DFT results

VMnCoGa (space group F-43m, no. 216), non-spin-polarized by DFT-r2SCAN -> shear modulus G 135 GPa, E 339 GPa